Crystal, Symmetry, Functional, Remark, Energy relative to the hcp structure [meV/atom]
beta-Zr, -, PET-OMat-S (machine-learned potential), -, 95.65
Ti, P6/mmm, PBE, doubtful: it includes the strain energy of another functional's geometry, -5.97